Simulation summary

Crystal	Case	Theory	Remark	Transition level below conduction band (+2/0) [eV]	Transition level above valence band (+2/0) [eV]
self-trapped holes (a peroxide at charge +2) in amorphous InGaZnO4 (cooled at 3 K/ps)	on atoms within a few Å of an O site at the top of the valence band, originally bonded to Zn at 1.86 Å, In at 2.03 Å, In at 2.10 Å	HSE06	a learned potential made the glass; not checked against measurements, and a related check on crystals missed; one site in one model	1.40	1.15